Calculated properties

[r2SCAN] Ba4LaNi3O12 [R-3m, No. 166]: occupied O p-band center = -2.01 eV
[r2SCAN] Cs2NiO3 [Cmcm, No. 63]: occupied O p-band center = -2.49 eV